First-principles data

With r2SCAN + SOC, we obtain for electrons in cubic struvite analogue CsMgAsO4·6H2O a Seebeck coefficient at 600 K and a carrier concentration of 1e+18 cm⁻³ of -498 uV/K, a Seebeck coefficient at 600 K and a carrier concentration of 1e+19 cm⁻³ of -302 uV/K and a Seebeck coefficient at 600 K and a carrier concentration of 1e+20 cm⁻³ of -127 uV/K.

With HSE06 + SOC, we obtain for electrons in Sr2MgMoO6 [I4/m] a Seebeck coefficient at 600 K and a carrier concentration of 1e+18 cm⁻³ of -735 uV/K, a Seebeck coefficient at 600 K and a carrier concentration of 1e+19 cm⁻³ of -537 uV/K, a Seebeck coefficient at 600 K and a carrier concentration of 1e+20 cm⁻³ of -341 uV/K and a Seebeck coefficient at 600 K and a carrier concentration of 1e+21 cm⁻³ of -162 uV/K.

With r2SCAN + SOC, we obtain for holes in S2 Sb2 Se1 [#166] (remark: The undoped crystal's own electrons and holes change the coefficient by 10 μV/K or more up to 10¹⁸ per cm³ at 600 K and up to 10¹⁹ at 900 K, and the second set's often at heavier doping and lower temperature too. Those values, of which some even have their sign reversed, hang on the gap, and on giving electrons and holes the same relaxation time. r2SCAN usually makes a gap too narrow. HSE06 gives these bands a gap of 0.76 eV) a Seebeck coefficient at 600 K and a carrier concentration of 1e+18 cm⁻³ of 510 uV/K, a Seebeck coefficient at 600 K and a carrier concentration of 1e+19 cm⁻³ of 498 uV/K, a Seebeck coefficient at 600 K and a carrier concentration of 1e+20 cm⁻³ of 305 uV/K and a Seebeck coefficient at 600 K and a carrier concentration of 1e+21 cm⁻³ of 129 uV/K.

Calculations on electrons in As1 Rh1 S1 [#29] with HSE06 + SOC yield a Seebeck coefficient at 600 K and a carrier concentration of 1e+18 cm⁻³ of -692 uV/K, a Seebeck coefficient at 600 K and a carrier concentration of 1e+19 cm⁻³ of -494 uV/K, a Seebeck coefficient at 600 K and a carrier concentration of 1e+20 cm⁻³ of -305 uV/K and a Seebeck coefficient at 600 K and a carrier concentration of 1e+21 cm⁻³ of -155 uV/K.

Calculations on electrons in Al1 In3 Sb4 [#121] with HSE06 + SOC yield a Seebeck coefficient at 600 K and a carrier concentration of 1e+18 cm⁻³ of -218 uV/K, a Seebeck coefficient at 600 K and a carrier concentration of 1e+19 cm⁻³ of -121 uV/K and a Seebeck coefficient at 600 K and a carrier concentration of 1e+20 cm⁻³ of -117 uV/K.

With r2SCAN + SOC, we obtain for holes in B2 RhGa (remark: The undoped crystal's own electrons and holes change the coefficient by 10 μV/K or more up to 10²¹ per cm³ at 300 K, up to 10²¹ at 600 K and up to 10²¹ at 900 K, and the second set's often at heavier doping and lower temperature too. Those values, of which some even have their sign reversed, hang on the overlap, and on giving electrons and holes the same relaxation time. HSE06 gives these bands no gap) a Seebeck coefficient at 600 K and a carrier concentration of 1e+18 cm⁻³ of -9 uV/K, a Seebeck coefficient at 600 K and a carrier concentration of 1e+19 cm⁻³ of -9 uV/K, a Seebeck coefficient at 600 K and a carrier concentration of 1e+20 cm⁻³ of -9 uV/K and a Seebeck coefficient at 600 K and a carrier concentration of 1e+21 cm⁻³ of -8 uV/K.

Calculations on holes in Cd1 Mg1 S2 [#115] with r2SCAN + SOC yield a Seebeck coefficient at 600 K and a carrier concentration of 1e+18 cm⁻³ of 728 uV/K, a Seebeck coefficient at 600 K and a carrier concentration of 1e+19 cm⁻³ of 530 uV/K, a Seebeck coefficient at 600 K and a carrier concentration of 1e+20 cm⁻³ of 336 uV/K and a Seebeck coefficient at 600 K and a carrier concentration of 1e+21 cm⁻³ of 166 uV/K.

Calculations on holes in Bi1 Ca4 O1 Sb1 [#107] with HSE06 + SOC yield a Seebeck coefficient at 600 K and a carrier concentration of 1e+18 cm⁻³ of 484 uV/K, a Seebeck coefficient at 600 K and a carrier concentration of 1e+19 cm⁻³ of 293 uV/K and a Seebeck coefficient at 600 K and a carrier concentration of 1e+20 cm⁻³ of 135 uV/K.

Calculations on electrons in gurimite (barium orthovanadate) with HSE06 + SOC yield a Seebeck coefficient at 600 K and a carrier concentration of 1e+18 cm⁻³ of -749 uV/K, a Seebeck coefficient at 600 K and a carrier concentration of 1e+19 cm⁻³ of -550 uV/K, a Seebeck coefficient at 600 K and a carrier concentration of 1e+20 cm⁻³ of -352 uV/K and a Seebeck coefficient at 600 K and a carrier concentration of 1e+21 cm⁻³ of -158 uV/K.

Calculations on holes in Ca3 P4 Sr2 [#14] with r2SCAN + SOC (remark: The undoped crystal's own electrons and holes change the coefficient by 10 μV/K or more up to 10¹⁹ per cm³ at 900 K, and the second set's often at heavier doping and lower temperature too. Those values hang on the gap, and on giving electrons and holes the same relaxation time. r2SCAN usually makes a gap too narrow. HSE06 gives these bands a gap of 1.53 eV) yield a Seebeck coefficient at 600 K and a carrier concentration of 1e+18 cm⁻³ of 701 uV/K, a Seebeck coefficient at 600 K and a carrier concentration of 1e+19 cm⁻³ of 504 uV/K, a Seebeck coefficient at 600 K and a carrier concentration of 1e+20 cm⁻³ of 309 uV/K and a Seebeck coefficient at 600 K and a carrier concentration of 1e+21 cm⁻³ of 128 uV/K.

Calculations on electrons in Cu2 Se3 Te1 [#9] with HSE06 + SOC yield a Seebeck coefficient at 600 K and a carrier concentration of 1e+18 cm⁻³ of -553 uV/K, a Seebeck coefficient at 600 K and a carrier concentration of 1e+19 cm⁻³ of -358 uV/K, a Seebeck coefficient at 600 K and a carrier concentration of 1e+20 cm⁻³ of -191 uV/K and a Seebeck coefficient at 600 K and a carrier concentration of 1e+21 cm⁻³ of -85 uV/K.

With HSE06 + SOC, we obtain for holes in Ag2 Se3 Si1 [#9] a Seebeck coefficient at 600 K and a carrier concentration of 1e+18 cm⁻³ of 725 uV/K, a Seebeck coefficient at 600 K and a carrier concentration of 1e+19 cm⁻³ of 527 uV/K, a Seebeck coefficient at 600 K and a carrier concentration of 1e+20 cm⁻³ of 329 uV/K and a Seebeck coefficient at 600 K and a carrier concentration of 1e+21 cm⁻³ of 134 uV/K.

With HSE06 + SOC, we obtain for holes in scheelite-type silver pertechnetate a Seebeck coefficient at 600 K and a carrier concentration of 1e+18 cm⁻³ of 823 uV/K, a Seebeck coefficient at 600 K and a carrier concentration of 1e+19 cm⁻³ of 625 uV/K, a Seebeck coefficient at 600 K and a carrier concentration of 1e+20 cm⁻³ of 426 uV/K and a Seebeck coefficient at 600 K and a carrier concentration of 1e+21 cm⁻³ of 227 uV/K.

With r2SCAN + SOC, we obtain for holes in 1T-platinum diselenide (remark: The undoped crystal's own electrons and holes change the coefficient by 10 μV/K or more up to 10²⁰ per cm³ at 300 K, up to 10²⁰ at 600 K and up to 10²¹ at 900 K, and the second set's often at heavier doping and lower temperature too. Those values, of which some even have their sign reversed, hang on the overlap, and on giving electrons and holes the same relaxation time. r2SCAN can close a real gap. HSE06 gives these bands no gap) a Seebeck coefficient at 600 K and a carrier concentration of 1e+18 cm⁻³ of -83 uV/K, a Seebeck coefficient at 600 K and a carrier concentration of 1e+19 cm⁻³ of -79 uV/K, a Seebeck coefficient at 600 K and a carrier concentration of 1e+20 cm⁻³ of -39 uV/K and a Seebeck coefficient at 600 K and a carrier concentration of 1e+21 cm⁻³ of 59 uV/K.

Calculations on holes in TiP-type hafnium phosphide with r2SCAN + SOC (remark: The undoped crystal's own electrons and holes change the coefficient by 10 μV/K or more up to 10²¹ per cm³ at 300 K, up to 10²¹ at 600 K and up to 10²¹ at 900 K, and the second set's often at heavier doping and lower temperature too. Those values, of which some even have their sign reversed, hang on the overlap, and on giving electrons and holes the same relaxation time. r2SCAN can close a real gap) yield a Seebeck coefficient at 600 K and a carrier concentration of 1e+18 cm⁻³ of -25 uV/K, a Seebeck coefficient at 600 K and a carrier concentration of 1e+19 cm⁻³ of -25 uV/K, a Seebeck coefficient at 600 K and a carrier concentration of 1e+20 cm⁻³ of -25 uV/K and a Seebeck coefficient at 600 K and a carrier concentration of 1e+21 cm⁻³ of -13 uV/K.

Calculations on holes in CaCd2P2 [P-3m1] with r2SCAN + SOC yield a Seebeck coefficient at 600 K and a carrier concentration of 1e+18 cm⁻³ of 611 uV/K, a Seebeck coefficient at 600 K and a carrier concentration of 1e+19 cm⁻³ of 414 uV/K, a Seebeck coefficient at 600 K and a carrier concentration of 1e+20 cm⁻³ of 225 uV/K and a Seebeck coefficient at 600 K and a carrier concentration of 1e+21 cm⁻³ of 72 uV/K.